{"compound": "MgZnGa4O8", "space_group": "C2/m", "system": "neutral Mg-on-Ga antisite (4-fold site), 28-atom cell", "method": "r2SCAN", "mean outward relaxation of the nearest neighbours around the defect [Å]": 0.077, "maximum displacement of a host atom from its unrelaxed position [Å]": 0.120}
{"compound": "orthorhombic gallium aluminum nitride Ga5AlN6", "space_group": "No. 25", "system": "Vac_N⁰ (site 4 of 4), supercell size: 48 atoms", "method": "r2SCAN", "mean outward relaxation of the nearest neighbours around the defect [Å]": -0.063, "maximum displacement of a host atom from its unrelaxed position [Å]": 0.082}